When a random O atom in low-density a-InGaZnO₄ model with ρ = 5.24 g·cm⁻³ (defect-free) is calculated with LAK with a full core hole on r2SCAN geometries (remark: such values missed their lab check; a learned potential made the glass), the ⟨E_onset⟩ of O K-edge XAS over the 3 sites bound to 1 In and 2 Ga (σ = 0.25 Mb, 1 eV smearing, energy scale set by the measured ZnO peak) is 532.25 eV, the O K-edge XAS onset energy averaged over the 8 sites coordinated by 1 In, 1 Ga and 1 Zn (at a cross section of 0.25 Mb, broadened by 1 eV, aligned to the experimental ZnO peak) is 531.84 eV, the centroid of the O K-edge X-ray absorption spectrum between 528 and 548 eV, broadened by 1 eV, aligned to the experimental peak of ZnO and averaged over 32 sites is 538.47 eV, the center of gravity of the O K-edge absorption spectrum between 528 and 548 eV (broadened by 1 eV, calibrated against the measured peak of ZnO, lowest of 32 sites) is 538.04 eV, the centroid energy E_c of the O K-edge X-ray absorption spectrum (integration window 528–548 eV, 1 eV broadening, measured ZnO peak as energy calibrant, largest value for 32 sites) is 539.20 eV and the 1σ spread of the O K-edge absorption centroid over 32 sites is 0.25 eV.